orthorhombic ordered Rb0.5K0.5Sr0.75Ca0.25Bi [Fmm2, orthorhombic] | MACE-MPA-0+D3(BJ) (machine-learned potential) | ΔEf: -0.67 eV per atom